crystal, symmetry, functional, m_e* [m₀]
Zn4AsPN6, Cm, vdW-DF3-opt1, 0.25
BaPbS2, Pm, PBEsol+D3, 0.22
MgCd2ZnSe4, P-42m, DFT (LDA), 0.08
CuAgSO4, I-4, PBEsol+U+D3, 0.51